DFT results

PBE+D3(BJ) gives an atomically thin sheet of WTeS (space group C2/m) (thickness 1 layer) a conduction-band effective mass of 0.60 m_e. PBE+D3 predicts that ilmenite-type MgGeO₃ has a conduction-band effective mass of 0.36 m_e. PBE predicts that Yb₄SO₃ (space group Pm3̄m) has a conduction-band effective mass of 0.42 m_e. r2SCAN+rVV10 predicts that K₃NaTeSeO₈ (space group P3m1) has a conduction-band effective mass of 0.65 m_e.